r²SCAN predicts that Ti2SiMoC4 (P3m1) (-2% biaxial strain in the (0001) plane) has a unit cell dimension a of 3.166 Å, a lattice parameter c of 22.18 Å, a theoretical density of 4.618 g cm⁻³, a mean nearest-neighbor separation of 1.956 Å, a smallest first-neighbour distance of molybdenum of 1.956 Å and a longest Mo bond length in the first coordination shell of 2.084 Å.